DFT results

hybrid DFT (HSE06) run on rutile (titanium dioxide), point defect Cu_Ti, charge -1, spin 1, about D2h symmetry, nucleus: O with 2 Ti at 1.90 to 1.92 Å and 1 Cu at 1.99 Å, 1.99 Å from the atom with the most spin, mean of 4 alike finished: p-orbital spin population in the atom's PAW sphere = 0.131 electrons
transition-state theory on r2SCAN+rVV10 run on pristine TiN(100), tricarbonyl(trimethylenemethane)ruthenium adsorbed on a full inhibitor layer of benzotriazole (bound by benzotriazole → C6H4N3* + ½ H2; 5.0 per nm²), less one molecule per cell,, surface cell area 1.78 nm², p = 10 Pa (remark: not checked against measurements; with estimated vibrations) finished: log10(θ) at adsorption-desorption equilibrium for the intact molecule, 250 °C, reactions ignored = -10.2
RPBE//rev-vdW-DF2 run on dissociation of adsorbed CH₃OH into adsorbed CH₂OH and H on Mo(110) (remark: not checked against measurements) finished: reaction energy for separately adsorbed reactants and products = -0.26 eV
scalar-relativistic LDA run on isolated neutral Xe–Re diatomic system, lowest electronic state found, relative to the separated-atom limit (remark: not checked against measurements) finished: E_int at R = 0.4 Å = 8599.2 eV, E_int at R = 0.45 Å = 5959.6 eV, E_int at R = 0.5 Å = 4276.5 eV, E_int at R = 0.6 Å = 2362.6 eV, E_int at R = 0.7 Å = 1360.5 eV, E_int at R = 0.8 Å = 808.2 eV